Simulation summary

r2SCAN+rVV10//rev-vdW-DF2 gives the elementary step SiClF3* → SiClF2* + F* on Si-terminated MoSi2(10-11) (hexagonal phase) (remark: not checked against measurements) a reaction energy (each species adsorbed separately) of -0.30 eV.

optB88-vdW//rev-vdW-DF2 predicts that AlCl* + H* → Al* + HCl* on the Cu(111) surface (remark: this method puts whole depositions too far uphill) has a reaction energy (each species adsorbed separately) of 1.98 eV.

r2SCAN on r2SCAN+rVV10 geometries predicts that the reaction Si-C + H2O → Si-OH + H-C of one molecule with one Si-C bond in amorphous hydrogenated silicon carbonitride (a-SiCN:H) containing 21 at.% hydrogen (Si46N32C26H28 model) (one site picked for a low-lying TS, d(Si–C) = 1.92 Å, attacked Si bound to 2 N + 2 C, leaving C to 1 H + 3 Si, ∠Si–C–X = 84°, 111°, 113°) (remark: the same calculation in r2SCAN+rVV10 missed its lab check on reaction energies; the glass is a bond-switching model; this glass's gap and easiest reactions may be those of defects; counted from a lower form of the glass) has a reaction energy (from the free gas and the empty glass, negative if favourable) of -1.51 eV.

r2SCAN+rVV10//rev-vdW-DF2 predicts that the reaction NiI2* → NiI* + I* on Ni(111) (remark: this method puts whole depositions too far uphill) has a reaction energy (each species adsorbed separately) of 0.22 eV.

optB88-vdW//rev-vdW-DF2 predicts that the HCO* → CO* + H* step on ruthenium/silicon-terminated CsCl-type RuSi(110) (remark: not checked against measurements) has a reaction energy (each species adsorbed separately) of -0.93 eV.

RPBE//rev-vdW-DF2 predicts that CH3N(CH2)NH2* + O* → CH3N(CH)NH2* + OH* on Ru(0001) (remark: not checked against measurements) has a reaction energy (each species adsorbed separately) of 0.57 eV.

ωB97M-V//r2SCAN+rVV10 gives the reaction SiMe3(NMe2) → SiMe3* + NMe2* (opening one of the surface's Si-O bonds; SiMe3(NMe2) = (dimethylamino)trimethylsilane) on a-SiO2 with a Si-CH3 coverage of 4.1 nm⁻² (in-plane cell area 1.45 nm²) (remark: not checked against measurements; may include the release of crowding strain; one patch of a glass that a learned potential made; the slab may have a lower form) a reaction energy (from the separated reactants to the adsorbed products) of 0.69 eV.

RPBE//rev-vdW-DF2 predicts that the MoO(C6H6)* fragmentation step giving MoO* + C6H6* on an Mo(110) slab (remark: this method puts whole depositions too far uphill) has a reaction energy (each species adsorbed separately) of 0.16 eV.

rev-vdW-DF2//r2SCAN+rVV10 predicts that the etch step *NbCl2 + *Cl → NbCl3(g) (the Nb is an adatom, and takes Cl from the terrace) on Nb(110) whose terrace holds 0.8 Cl atoms per nm² (1.23 nm² slab cell) (remark: not checked against measurements) has a reaction energy (to the adsorbed products, before desorption) of 0.51 eV and a reaction energy (to the adsorbed product in its lowest form found) of 0.36 eV.

rev-vdW-DF2 predicts that the reaction Rh(acac)* → Rh* + acac* on Al/Rh-terminated RhAl(110) (acac: acetylacetonate) (remark: this method puts whole depositions too far uphill) has a reaction energy (each species adsorbed separately) of 0.26 eV.

r2SCAN+rVV10//rev-vdW-DF2 gives cleavage of hydrogen from surface-bound SiHCH3, with SiCH3 and H both staying adsorbed, on NbSi2(10-12) terminated by silicon (remark: not checked against measurements) a reaction energy (each species adsorbed separately) of -0.43 eV.

optB88-vdW//r2SCAN+rVV10 gives the reaction Si-H* + TiBr4 → Si-Br* + TiHBr3 on H/Si(100)-(2×1) at one H per dimer atom (in-plane cell area 1.18 nm²) (remark: not checked against measurements) a reaction energy (from the separated reactants to the adsorbed products) of 0.43 eV, a reaction energy (from the separated reactants to the separated products) of 0.95 eV and a desorption energy of the gaseous product of 0.52 eV.

rev-vdW-DF2//r2SCAN+rVV10 gives the ligand transfer F* + BCl3 → Cl* + BFCl2, which hands Cl to a top Al atom (originally bonded to 3 O and 3 F; already with 1 Cl in place of as many F) on fluorinated α-Al2O3(0001), with 15.3 F per nm² (1.37 nm² cell) (remark: not checked against measurements; a surface atom is also pulled from its site) a reaction energy (from the separated reactants to the adsorbed products, before desorption) of 1.65 eV.

r2SCAN+rVV10//rev-vdW-DF2 gives transfer of one H atom from adsorbed cyclo[C(CHCH2)CHCHCHCH] to the surface, giving cyclo[C(CHCH)CHCHCHCH]*, on the aluminum-terminated (100) facet of RuAl (remark: not checked against measurements) a reaction energy (each species adsorbed separately) of 0.77 eV.

rev-vdW-DF2 gives H2O* + I* → HI* + OH* on W(110) (remark: not checked against measurements) a reaction energy (each species adsorbed separately) of 1.08 eV.

rev-vdW-DF2//r2SCAN+rVV10 predicts that the etch step (*N)SiF3 + H2O(g) → *NH + SiF3(OH)(g) (H2O breaking the last Si-N back bond; once the site has reacted with 2 HF) on amorphous Si3N4 surface bearing 4.3 fluorine atoms and 4.3 NH groups per square nanometer (at the Si atom initially coordinated to three F at 1.57, 1.57 and 1.58 Å and one N at 1.68 Å, breaking the 1.68 Å bond, 1.16 nm² supercell) (remark: not checked against measurements; its edge-sharing tetrahedra may be unusually reactive; one patch of a glass that a learned potential made; one site of one small amorphous model; the reference surface relaxed to a lower form; the surface is metastable, as it has a lower form) has a reaction energy (from the separated reactants to the separated products) of 0.08 eV, a reaction energy (from the separated reactants to the adsorbed products, before desorption) of -0.45 eV and a desorption energy of the gaseous product of 0.52 eV.

RPBE//r2SCAN+rVV10 gives the reaction AsH2* + H* → AsH* + H2(g) (elimination from an adsorbed fragment; the group's H leaves with the other site's H) at the two atoms of one dimer (Ge-AsH2 and Ge-H) on otherwise H-covered Si(001)-2×1 (2.36 nm² cell) (remark: not checked against measurements; the path's product lies well above the lowest) a reaction energy (to the adsorbed products, before desorption) of 1.54 eV.

HSE06-D3(BJ)//r2SCAN+rVV10 with a ωB97M-V cluster correction predicts that the reaction H* + H* → H2(g) (recombinative desorption) at the two atoms of one dimer (Ge-H and Ge-H) on strained Ge(001)-2x1:H (−3.0% in-plane, negative for compression) (in-plane supercell area 2.41 nm²) (remark: not checked against measurements) has a reaction energy (to the separated products) of 1.48 eV, a reaction energy (to the adsorbed products, before desorption) of 1.38 eV and a desorption energy of the gaseous product of 0.10 eV.

optB88-vdW//rev-vdW-DF2 predicts that the splitting of Ti(C2H5)(CH3)Cl2* into Ti(CH3)Cl2* and C2H5* on the Al3Ti(110) surface with aluminum as the outermost layer (remark: this method puts whole depositions too far uphill) has a reaction energy (each species adsorbed separately) of 0.25 eV.

optB88-vdW//rev-vdW-DF2 predicts that the surface reaction CH3CN_ads → CH2CN_ads + H_ads on CoAl(110), Al/Co termination (remark: not checked against measurements) has a reaction energy (each species adsorbed separately) of 0.41 eV.

rev-vdW-DF2//r2SCAN+rVV10 gives the reaction In(CH3)3(g) + NH2* → NH(In(CH3)2)* + CH4(g) (exchange with a surface group; the two bonds swap partners) at a surface Ga atom on otherwise clean GaN(10-10) (a neighbouring N bears H, 1.32 nm² cell) (remark: not checked against measurements; other bonds change too) a reaction energy (from the separated reactants to the separated products) of -2.14 eV, a reaction energy (from the separated reactants to the adsorbed products, before desorption) of -2.21 eV and a desorption energy of the gaseous product of 0.08 eV.

optB88-vdW//rev-vdW-DF2 gives the reaction CpH* → (Cp)* + H* on Ir(211) (remark: not checked against measurements) a reaction energy (each species adsorbed separately) of -0.21 eV.

RPBE//rev-vdW-DF2 predicts that the reaction CH3CHC(O)CHCHCHCH* + O* → CH3CHC(O)CHCHCHC* + OH* on Rh(111) (remark: not checked against measurements) has a reaction energy (each species adsorbed separately) of 0.20 eV.

optB88-vdW//r2SCAN+rVV10 gives the reaction aniline → C6H6N* + H* (by C-H scission) on bare RuO2(110) (1.18 nm² cell) (remark: not checked against measurements; its electronic state is in doubt; r2SCAN+rVV10's magnetism here may be an artefact) a reaction energy (from the separated reactants to the adsorbed products) of -2.36 eV.

PBE0-D3(BJ) on r2SCAN+rVV10 geometries predicts that the reaction Hf-O + HF → Hf-F + H-O of one molecule with one Hf-O bond in amorphous HfAl2O5 (at one 2.23 Å bond picked as typical, with the attacked Hf bonded to 5 O, and the leaving O to 1 Al and 2 Hf at angles of 100° and 140° to the bond) (remark: the same calculation in r2SCAN+rVV10 missed its lab check on reaction energies; a learned potential made the glass; other bonds change too; the search is unsure in glasses with a metal; the molecule falls apart with no barrier) has a reaction energy (from the free gas and the empty glass, negative if favourable) of 0.20 eV.

optB88-vdW//rev-vdW-DF2 gives the reaction Ta(NH3)F2* → Ta(NH2)(HF)F* on N-terminated ε-TaN(10-11) (remark: this method puts whole depositions too far uphill) a reaction energy (each species adsorbed separately) of 1.27 eV.

optB88-vdW//r2SCAN+rVV10 gives the reaction O-H* + MoO2Cl2 → O-MoO2Cl* + HCl on amorphous WO3 with an OH density of 4.1 nm⁻², as a model of native W oxide (in-plane cell area 1.46 nm²) (remark: not checked against measurements; one patch of a glass that a learned potential made; other bonds change too) a reaction energy (from the separated reactants to the adsorbed products) of -0.47 eV, a reaction energy (from the separated reactants to the separated products) of -0.04 eV and a desorption energy of the gaseous product of 0.43 eV.

rev-vdW-DF2 gives the reaction Zr(cyclo[CCHCHCHCH])* → Zr* + cyclo[CCHCHCHCH]* on Si-terminated ZrSi2(021) (axes c < a < b) (remark: this method puts whole depositions too far uphill) a reaction energy (each species adsorbed separately) of 0.97 eV.

r2SCAN+rVV10//rev-vdW-DF2 gives transfer of NO from adsorbed Co(NO) to the Co/Si-terminated CoSi(100) surface, leaving Co* (remark: this method puts whole depositions too far uphill; the energy of spin polarization is rev-vdW-DF2's; the slab's lower magnetic state isn't used) a reaction energy (each species adsorbed separately) of 0.69 eV.

rev-vdW-DF2 gives the reaction C2H4* → 2 CH2* on Ni-terminated δ-Ni2Si(100) (axes b < a < c) (remark: not checked against measurements) a reaction energy (each species adsorbed separately) of 1.03 eV.

optB88-vdW//rev-vdW-DF2 gives the reaction AlH2(EtCp)* → AlH2* + (EtCp)* on Al/Ni-terminated NiAl(110) (remark: this method puts whole depositions too far uphill) a reaction energy (each species adsorbed separately) of 0.46 eV.

r2SCAN+rVV10//rev-vdW-DF2 gives *IrCl(CO)3 + *AlCl3 → *Ir(CO)3 + *AlCl4 on the mixed Al/Ir-terminated IrAl(110) surface (remark: this method puts whole depositions too far uphill) a reaction energy (each species adsorbed separately) of -0.02 eV.